We ran DFT-r2SCAN on CaCd2Cl6 (C2/m, #12) and found that its shear modulus of elasticity is 8 GPa and its Young's modulus E is 20 GPa.
When Co(CO3)F (P2/c) is calculated with r2SCAN+U+rVV10, the largest atomic magnetic moment is 3.01 Bohr magnetons, the net magnetization is 0.00 T and the energy gain of the FM state over the most stable alternative spin configuration is -76 meV per magnetic atom.
We ran r2SCAN+rVV10 on MnV2S4 (C2/m, #12) and found that its ρ is 3.96 g/cc and its cohesive energy per atom is 4.88 eV per atom.
When SrSnAs2 (I-42d, #122) is calculated with r2SCAN+rVV10, the ρ is 4.99 g/cc and the cohesive energy per atom is 3.55 eV per atom.
We ran r2SCAN+rVV10 on Ag3PO4 (C2/c, #15) (non-spin-polarized) and found that its formation energy per atom is -1.3 eV per atom. In experiments on Ag3PO4 (P-43n), the formation enthalpy is -988.31 kJ/mol.
When Cu2PSe4F (P21212, #18) is calculated with r2SCAN+rVV10, the ρ is 4.79 g/cc, the energy relative to competing phases is 30 meV atom⁻¹, the cohesive energy per atom is 3.47 eV per atom and the DOS at the Fermi level is 0.68 per eV per atom.
When Co2PdSb2 (Immm, #71) is calculated with DFT-r2SCAN, the formation energy per atom is 0.1 eV per atom.
When Mo2C (Pbcn, #60) is calculated with r2SCAN+DMFT at 600 K with a fixed double counting, the proportion of states on the magnetic ions at the poorer edge of the DMFT band gap, defined as 0 if the gap is absent or set by a broad band is 0.00 %.
When BaMgPb (P4/nmm, #129) (start: HSE06) is calculated with G0W0 from HSE06 with spin-orbit coupling, the energy margin of the class assignment at the G0W0 level is 0.05 eV, the E_inv (G0W0, negative for inverted bands) is -0.05 eV and the lasting inversion energy E_inv at the G_0W_0 level is -0.05 eV.
When Ru3Te5 (Cmc21, #36) is calculated with the learned potential PET-OMATPES, at its own relaxed structure and not DFT's, the volume V after geometry optimisation with a machine-learned force field is 22.49 Å^3/atom, the MLFF-predicted E_form after MLFF relaxation is -0.351 eV per atom and the energy relative to competing phases from a machine-learning potential at its own optimized geometries is 51 meV atom⁻¹.
We ran DFT-r2SCAN on LaY2RhAl3Si2 (Amm2, #38) and found that its formation energy per atom is -0.8 eV per atom.
When V2NiH6 (C2/m, #12) is calculated with DFT-r2SCAN, the largest atomic magnetic moment is 1.26 Bohr magnetons, the net magnetization is 0.00 T, the absolute spin polarisation at the Fermi level is 0.00 % and the energy gain of the FM state over the most stable alternative spin configuration is -145 meV per magnetic atom.
When CoTiO3 (R3c, #161) is calculated with r2SCAN+U, the formation energy per atom is -2.5 eV per atom. Experiment gives CoTiO3 (trigonal, R-3) a formation enthalpy of -1207.5 kJ/mol (298 K).
When CuMgCoO3 (P21/m, #11) is calculated with r2SCAN+U, the calculated band gap E_g is 1.0 eV.
We ran DFT-r2SCAN on Sr3PtN2S2 (P1) and found that its magnetic moment per atom is 0.0 Bohr magnetons per atom.
We ran DFT-r2SCAN on V8Cr4CoNi3 (Cmmm, #65) and found that its magnetic moment per atom is 0.0 Bohr magnetons per atom.
We ran DFT-r2SCAN on La4Zn5P (Immm, #71) and found that its mean atomic volume is 25 Å^3/atom.
When CuAl3O5 (P-1, #2) is calculated with DFT-r2SCAN, the formation energy per atom is -2.8 eV per atom.
When W2RuC (P-6m2, #187) is calculated with DFT-r2SCAN, the mean atomic volume is 13 Å^3/atom.
We ran r2SCAN+U+rVV10 on MnFeO2(OH) (C2/c, #15) and found that its magnetic moment per atom is 0.4 Bohr magnetons per atom.
When Sc3AlN (Pm-3m) is calculated with SCAN, the mean atomic volume is 17 Å^3/atom.
When Sm2Mn2Co15 (R-3m, #166) is calculated with DFT-r2SCAN, the K_0 is 151 GPa.
When YSiF7 (Pmmn) is calculated with DFT-HSE06, the calculated band gap E_g is 9.1 eV.
When Zn2AuInO4 (R3m, #160) is calculated with DFT-HSE06, the calculated band gap E_g is 1.1 eV.
We ran r2SCAN+rVV10 on Mg2Cr3VTe8 (R-3m) and found that its formation energy per atom is -0.6 eV per atom.
We ran DFT-r2SCAN on Ti11CrAl6N6(0001) (P31m, #157) and found that its surface energy γ is 2.1 J/m^2.
When Sc3AlCrN5 (Cm) is calculated with DFT-r2SCAN, the largest atomic magnetic moment is 2.37 Bohr magnetons and the energy gain of the FM state over the most stable alternative spin configuration is -73 meV per magnetic atom.
We ran DFT-r2SCAN on YGaO2 (P-3m1, #164) and found that its magnetic moment per atom is 0.0 Bohr magnetons per atom.
When La2YCuO5 (C2/m, #12) is calculated with DFT-r2SCAN, the formation energy per atom is -3.1 eV per atom.
When YMo2Mn (P4/nmm, #129) is calculated with DFT-r2SCAN, the ρ is 7.50 g/cc, the energy relative to competing phases is 213 meV atom⁻¹, the cohesive energy per atom is 4.47 eV per atom and the DOS at the Fermi level is 0.99 per eV per atom.
When Zn3Fe2GeS8 (P-421c, #114) is calculated with DFT-r2SCAN, the largest atomic magnetic moment is 3.43 Bohr magnetons, the net magnetization is 0.00 T and the energy gain of the FM state over the most stable alternative spin configuration is -471 meV per magnetic atom.
We ran r2SCAN+rVV10 on GaSe(001) (Pbca, #61) and found that its surface energy γ is 0.5 J/m^2.